Compound & Symmetry & Case & Functional & Remark & Result \\
\hline
β-gallium oxide & - & P substituting for O (P(O)), Wyckoff letter i, multiplicity 4, first shell of 3 Ga, mean neighbour distance 1.87 Å, atoms exchanged with the pure elements & r2SCAN with HSE06 band edges & an unsure finite-size correction; not checked against measurements & energy of defect formation with the Fermi level at the gap centre 4.51 eV; favoured charge state with the Fermi energy at the middle of the band gap 5 e \\
2H-molybdenum ditelluride & P6₃/mmc & Er substituting for Mo (Er(Mo)), each chemical potential set to the energy per atom of the pure element & rev-vdW-DF2 with HSE06 band edges & the guest's 4f shell is frozen; not checked against measurements & energy of defect formation with the Fermi level at the gap centre -0.65 eV; favoured charge state with the Fermi energy at the middle of the band gap -1 e \\
zircon (ZrSiO₄) & - & Pt interstitial (Ptᵢ), each chemical potential set to the energy per atom of the pure element & rev-vdW-DF2 with HSE06 band edges & a lower state may be missing; not checked against measurements & energy of defect formation with the Fermi level at the gap centre 6.02 eV; favoured charge state with the Fermi energy at the middle of the band gap 0.00 e \\
rhombohedral bismuth telluride & - & Ti interstitial (Tiᵢ), each chemical potential set to the energy per atom of the pure element & rev-vdW-DF2 with HSE06 band edges & a lower state may be missing; not checked against measurements & energy of defect formation with the Fermi level at the gap centre -0.16 eV; favoured charge state with the Fermi energy at the middle of the band gap 3 e \\
hafnon (hafnium silicate) & - & N substituting for O (N(O)), each chemical potential set to the energy per atom of the pure element & rev-vdW-DF2 with HSE06 band edges & not checked against measurements & energy of defect formation with the Fermi level at the gap centre 4.25 eV; favoured charge state with the Fermi energy at the middle of the band gap -1 e \\
ordered In₀.₂₅Al₀.₇₅P & P-43m & vanadium substituting for In, ordered structure, atoms exchanged with the bulk elements & r2SCAN with HSE06 band edges & not checked against measurements & energy of defect formation with the Fermi level at the gap centre 0.39 eV; favoured charge state with the Fermi energy at the middle of the band gap 0.00 e \\
luzonite-type Ga₀.₇₅Al₀.₂₅As & - & Cr substituting for Ga (Cr(Ga)), ordered structure, atoms exchanged with the bulk elements & rev-vdW-DF2 with HSE06 band edges & not checked against measurements & energy of defect formation with the Fermi level at the gap centre 1.83 eV; favoured charge state with the Fermi energy at the middle of the band gap 0.00 e \\
rhombohedral bismuth selenide & R-3m & Ge substituting for Bi (Ge(Bi)), each chemical potential set to the energy per atom of the pure element & HSE & not checked against measurements & energy of defect formation with the Fermi level at the gap centre 0.80 eV; favoured charge state with the Fermi energy at the middle of the band gap -1 e; E_form at the VBM (q = +1) 0.48 eV; E_form at the VBM (q = -1) 1.22 eV \\
ordered GeSe₀.₂₅S₀.₇₅ & P-1 & Cl substituting for S (Cl(S)), ordered alloy, Wyckoff site 2i with 3 Ge neighbors at an average distance of 2.44 Å, chemical potentials of the pure elements & HSE & not checked against measurements & energy of defect formation with the Fermi level at the gap centre 0.16 eV; favoured charge state with the Fermi energy at the middle of the band gap 1 e; E_form at the VBM (q = +1) -0.66 eV; E_form at the VBM (q = -1) 2.04 eV \\
CuAu-ordered Ga₀.₅Al₀.₅As & P-4m2 & vanadium substituting for Al, ordered structure, atoms exchanged with the bulk elements & rev-vdW-DF2 with HSE06 band edges & not checked against measurements & energy of defect formation with the Fermi level at the gap centre 1.65 eV; favoured charge state with the Fermi energy at the middle of the band gap 0.00 e \\
ordered Ga₀.₇₅Al₀.₂₅P & P-43m & W substituting for Al (W(Al)), ordered structure, atoms exchanged with the bulk elements & HSE & a hybrid suits this metal reservoir poorly; not checked against measurements & energy of defect formation with the Fermi level at the gap centre 3.69 eV; favoured charge state with the Fermi energy at the middle of the band gap 1 e; E_form at the VBM (q = +1) 2.55 eV; E_form at the VBM (q = 0) 3.73 eV; E_form at the VBM (q = -1) 5.41 eV \\
BN & F-43m & interstitial Pt, with the pure elements as reservoirs & rev-vdW-DF2 with HSE06 band edges & a lower state may be missing; the guest may have taken a host atom's site; not converged with the cell's size; not checked against measurements & energy of defect formation with the Fermi level at the gap centre 19.04 eV; favoured charge state with the Fermi energy at the middle of the band gap 0.00 e \\
ordered Mg₀.₇₅Cd₀.₂₅Te & P-43m & Zn substituting for Cd (Zn(Cd)), ordered structure, atoms exchanged with the bulk elements & rev-vdW-DF2 with HSE06 band edges & not checked against measurements & energy of defect formation with the Fermi level at the gap centre -0.03 eV; favoured charge state with the Fermi energy at the middle of the band gap 0.00 e \\
Aurivillius-phase SrBi2Ta2O9 & Cmc21 & Ir on Bi's site, with the pure elements as reservoirs & rev-vdW-DF2 with HSE06 band edges & not checked against measurements & energy of defect formation with the Fermi level at the gap centre 3.83 eV; favoured charge state with the Fermi energy at the middle of the band gap 1 e \\
ordered Mg₀.₅Zn₀.₅O & Pmc2₁ & Gd substituting for Mg (Gd(Mg)), ordered structure, atoms exchanged with the bulk elements & rev-vdW-DF2 with HSE06 band edges & the guest's 4f shell is frozen; not checked against measurements & energy of defect formation with the Fermi level at the gap centre -1.69 eV; favoured charge state with the Fermi energy at the middle of the band gap 1 e \\
trigonal tellurium & P3₁21 & Fe interstitial (Feᵢ), each chemical potential set to the energy per atom of the pure element & rev-vdW-DF2 with HSE06 band edges & an unsure finite-size correction; a lower state may be missing; not checked against measurements & energy of defect formation with the Fermi level at the gap centre 1.19 eV; favoured charge state with the Fermi energy at the middle of the band gap 1 e \\
HfZrO4 & P-1 & interstitial Pd, an ordered alloy, with the pure elements as reservoirs & r2SCAN with HSE06 band edges & a lower state may be missing; not checked against measurements & energy of defect formation with the Fermi level at the gap centre 3.45 eV; favoured charge state with the Fermi energy at the middle of the band gap 2 e \\
quartz-type germanium dioxide & - & vanadium substituting for Ge, each chemical potential set to the energy per atom of the pure element & rev-vdW-DF2 with HSE06 band edges & not checked against measurements & energy of defect formation with the Fermi level at the gap centre -3.01 eV; favoured charge state with the Fermi energy at the middle of the band gap 1 e \\
BiSbTe₃ & P2/m & Ba substituting for Sb (Ba(Sb)), ordered structure, atoms exchanged with the bulk elements & r2SCAN+rVV10 with HSE06 band edges & an unsure finite-size correction; not checked against measurements & energy of defect formation with the Fermi level at the gap centre -3.17 eV; favoured charge state with the Fermi energy at the middle of the band gap -1 e \\
magnesium aluminate spinel & Fd-3m & vanadium substituting for Al, each chemical potential set to the energy per atom of the pure element & HSE & a hybrid suits this metal reservoir poorly; not checked against measurements & energy of defect formation with the Fermi level at the gap centre 1.10 eV; favoured charge state with the Fermi energy at the middle of the band gap 0.00 e; E_form at the VBM (q = +2) -2.63 eV; E_form at the VBM (q = +1) -1.63 eV; E_form at the VBM (q = 0) 1.10 eV; E_form at the VBM (q = -1) 6.17 eV \\
1T-hafnium disulfide & P-3m1 & Mo substituting for Hf (Mo(Hf)), each chemical potential set to the energy per atom of the pure element & HSE & a hybrid suits this metal reservoir poorly; not checked against measurements & energy of defect formation with the Fermi level at the gap centre 3.68 eV; favoured charge state with the Fermi energy at the middle of the band gap -1 e; E_form at the VBM (q = +1) 3.67 eV; E_form at the VBM (q = 0) 3.94 eV \\
trigonal lithium niobate & - & Ar interstitial (Arᵢ), each chemical potential set to the energy per atom of the pure element & HSE & a lower state may be missing; the guest may have taken a host atom's site; not checked against measurements & energy of defect formation with the Fermi level at the gap centre 4.80 eV; favoured charge state with the Fermi energy at the middle of the band gap 0.00 e; E_form at the VBM (q = +4) -2.21 eV; E_form at the VBM (q = +2) 0.83 eV; E_form at the VBM (q = 0) 4.80 eV \\
WO3 & P21/c & Ir on W's site, with the pure elements as reservoirs & HSE & a hybrid suits this metal reservoir poorly; not checked against measurements & energy of defect formation with the Fermi level at the gap centre 7.63 eV; favoured charge state with the Fermi energy at the middle of the band gap -1 e; E_form at the VBM (q = +3) 5.84 eV; E_form at the VBM (q = +2) 5.99 eV; E_form at the VBM (q = +1) 6.83 eV; E_form at the VBM (q = 0) 7.69 eV \\
cadmium telluride & - & Na substituting for Cd (Na(Cd)), each chemical potential set to the energy per atom of the pure element & HSE & not checked against measurements & energy of defect formation with the Fermi level at the gap centre 0.14 eV; favoured charge state with the Fermi energy at the middle of the band gap -1 e; E_form at the VBM (q = -1) 0.93 eV \\
ordered Ga₀.₅Al₀.₅Sb & P-4m2 & Mo interstitial (Moᵢ), ordered structure, atoms exchanged with the bulk elements & HSE & a lower state may be missing; a hybrid suits this metal reservoir poorly; not checked against measurements & energy of defect formation with the Fermi level at the gap centre 2.92 eV; favoured charge state with the Fermi energy at the middle of the band gap 0.00 e; E_form at the VBM (q = +2) 2.37 eV; E_form at the VBM (q = +1) 2.42 eV; E_form at the VBM (q = 0) 2.92 eV \\
ordered AlSb₀.₇₅As₀.₂₅ & P-43m & H substituting for Sb (H(Sb)), ordered structure, atoms exchanged with the bulk elements & r2SCAN+rVV10 with HSE06 band edges & not checked against measurements & energy of defect formation with the Fermi level at the gap centre 2.80 eV; favoured charge state with the Fermi energy at the middle of the band gap 0.00 e \\
cubic Y2O3 & Ia-3 & interstitial Ni, with the pure elements as reservoirs & rev-vdW-DF2 with HSE06 band edges & a lower state may be missing; not checked against measurements & energy of defect formation with the Fermi level at the gap centre 2.76 eV; favoured charge state with the Fermi energy at the middle of the band gap 1 e \\
zinc telluride & - & K interstitial (Kᵢ), each chemical potential set to the energy per atom of the pure element & HSE & a lower state may be missing; not checked against measurements & energy of defect formation with the Fermi level at the gap centre 1.21 eV; favoured charge state with the Fermi energy at the middle of the band gap 1 e; E_form at the VBM (q = +1) 0.05 eV \\
ordered Ga₀.₈₇₅Al₀.₁₂₅As & F-43m & Ba substituting for Ga (Ba(Ga)), ordered alloy, 24g site, 4 As nearest neighbours at a mean 2.46 Å, elemental reservoirs & HSE & not checked against measurements & energy of defect formation with the Fermi level at the gap centre 1.69 eV; favoured charge state with the Fermi energy at the middle of the band gap -1 e; E_form at the VBM (q = 0) 1.76 eV; E_form at the VBM (q = -1) 2.44 eV \\
Zn4SeS3 & P-43m & Mg on Zn's site, an ordered alloy, with the pure elements as reservoirs & rev-vdW-DF2 with HSE06 band edges & not checked against measurements & energy of defect formation with the Fermi level at the gap centre -1.14 eV; favoured charge state with the Fermi energy at the middle of the band gap 0.00 e \\
stibnite antimony trisulfide & Pnma & Zn substituting for Sb (Zn(Sb)), Wyckoff position 4c, 6-fold coordinated by S, mean distance 2.84 Å, elemental reservoirs & HSE & not checked against measurements & energy of defect formation with the Fermi level at the gap centre -0.64 eV; favoured charge state with the Fermi energy at the middle of the band gap -1 e; E_form at the VBM (q = +1) -0.94 eV; E_form at the VBM (q = -1) 0.28 eV \\
ordered AlSb₀.₁₂₅As₀.₈₇₅ & F-43m & Fe substituting for Al (Fe(Al)), ordered alloy, 16e site, 3As+1Sb neighbours, mean bond 2.49 Å, μ_i set to the pure elemental phases & rev-vdW-DF2 with HSE06 band edges & not checked against measurements & energy of defect formation with the Fermi level at the gap centre 2.13 eV; favoured charge state with the Fermi energy at the middle of the band gap 0.00 e \\